{"formula": "SiO2(101) (α-cristobalite, 4.9 single silanols/nm²)", "case": "band of the antisymmetric Si-C stretch of CH3 bonded to Si (mixed with the rock of CH3 bonded to Si; one mode per cell) at the reacting site before the step O-SiMe3* + GaMe3 → O-GaMe2* + SiMe4 (earlier: SiMe3(NMe2) binds at O-H and loses NMe2 as HNMe2), lateral cell size 1.6 nm²", "xc": "r2SCAN+rVV10", "mean bond distance of the stretching bonds [angstrom]": 1.860, "Cartesian force constant of the bonded pair projected onto the bond axis [eV/Å²]": 15.3}
{"formula": "hydroxylated α-Al2O3(0001) (15.3 bridging OH/nm²)", "case": "band of the antisymmetric C-H stretch of CH3 bonded to Si (the lower in wavenumber of 2 such; 2 modes per cell) at the reacting site after the step O-H* + O-SiMe2(NMe2)* → (O)2SiMe2* + HNMe2 (earlier: SiMe2(NMe2)2 binds at O-H and loses NMe2 as HNMe2), lateral cell size 1.4 nm²", "xc": "rev-vdW-DF2", "remark": "the product may have lower forms", "mean bond distance of the stretching bonds [angstrom]": 1.104}
{"formula": "NH2/NH-terminated β-Si3N4(0001) (6.0 NH2 nm⁻², 6.0 NH nm⁻²)", "case": "band of the N-H stretch of weakly hydrogen-bonded NH bonded to two Si (one mode per cell) at the reacting site before the step N-HfCl3* + N2H4 → N-HfCl2(NHNH2)* + HCl (earlier: HfCl4 binds at N-H and loses Cl as HCl), lateral cell size 1.5 nm²", "xc": "PBEsol", "mean bond distance of the stretching bonds [angstrom]": 1.041}
{"formula": "pristine Ru(0001) slab", "case": "band of the symmetric N-C stretch of CH3 bonded to N (one mode per cell) at the reacting site before the step SiMe3* → SiMe2* + Me* (earlier: SiMe3(NMe2) dissociates at its bond to NMe2), lateral cell size 1.0 nm²", "xc": "PBEsol", "mean bond distance of the stretching bonds [angstrom]": 1.456}
{"formula": "a-InGaZnO4 with 6.9 surface OH sites per nm²", "case": "band of the Ga-O stretch of O bonded to Ga and Si (one mode per cell) at the reacting site after the step O-SiH2(NEt2)* + H2O → O-SiH2(OH)* + HNEt2 (earlier: SiH2(NEt2)2 binds at O-H and loses NEt2 as HNEt2), lateral cell size 1.2 nm²", "xc": "r2SCAN+rVV10", "remark": "one small patch, and a learned potential made the glass; the product may have lower forms", "mean bond distance of the stretching bonds [angstrom]": 1.797, "Cartesian force constant of the bonded pair projected onto the bond axis [eV/Å²]": 17.3, "relative weight of the specified vibration in the band [%]": 60}
{"formula": "pristine Ir(111) slab", "case": "band of the Ir-Si stretch of Si bonded to three C and Ir (mixed with the skeletal bend at Si bonded to three C and Ir; one mode per cell) at the reacting site before the step SiMe3* → SiMe2* + Me* (earlier: SiMe3(NMe2) dissociates at its bond to NMe2), lateral cell size 1.0 nm²", "xc": "rev-vdW-DF2", "mean bond distance of the stretching bonds [angstrom]": 2.434}
{"formula": "pristine Mo(110) slab", "case": "band of the symmetric Mo-F stretch of F bonded to three Mo (one mode per cell) at the reacting site before the step F* + BF2* → BF3 (earlier: BF3 dissociates at its bond to F), lateral cell size 1.1 nm²", "xc": "r2SCAN+rVV10", "mean bond distance of the stretching bonds [angstrom]": 2.176, "Cartesian force constant of the bonded pair projected onto the bond axis [eV/Å²]": 6.0}
{"formula": "OH-terminated wurtzite ZnO(0001) (5.6 bridging OH nm⁻²)", "case": "band of the antisymmetric Si-C stretch of CH3 bonded to Si (mixed with the rock of CH3 bonded to Si; 2 modes per cell) at the reacting site after the step O-H* + SiMe3(NMe2) → O-SiMe3* + HNMe2, lateral cell size 1.1 nm²", "xc": "PBEsol", "remark": "the slab has an unscreened polarization field; the product may have lower forms", "mean bond distance of the stretching bonds [angstrom]": 1.884}
{"formula": "H-covered Si(110)", "case": "band of the Ge-H stretch of GeH bonded to three Si (2 modes per cell) at the reacting site before the step H* + H* → H2(g) (at two top atoms that face each other across a trough (Ge-H and Ge-H)), 1.3 nm² cell", "xc": "rev-vdW-DF2", "mean bond distance of the stretching bonds [angstrom]": 1.555}
{"formula": "hydroxylated monoclinic HfO2(-111) slab carrying 2.3 bridging and 2.3 terminal OH groups per square nanometer", "case": "band of the Hf-O stretch of O bonded to two Hf and Ru (the lower in wavenumber of 2 such; one mode per cell) at the reacting site after the step O-H* + RuCp2 → O-Ru(C5H5)* + CpH, lateral cell size 1.3 nm²", "xc": "rev-vdW-DF2", "remark": "the product may have lower forms", "mean bond distance of the stretching bonds [angstrom]": 2.054}
{"formula": "pristine Rh(111) slab", "case": "band of the antisymmetric Mo-O stretch of O bonded to Mo and Rh (one mode per cell) at the reacting site before the step MoO2Cl* → MoO2* + Cl* (earlier: MoO2Cl2 dissociates at its bond to Cl), lateral cell size 1.0 nm²", "xc": "rev-vdW-DF2", "mean bond distance of the stretching bonds [angstrom]": 1.771}